First-principles data

Within DFT-r2SCAN, Y2MgPd2 (P4/mbm) is found to have a cell volume per atom of 22 Å³/atom. rhombohedral Rb2IBr (R-3m) was studied in r²SCAN+rVV10, where its formation enthalpy equals -1.8 eV atom⁻¹.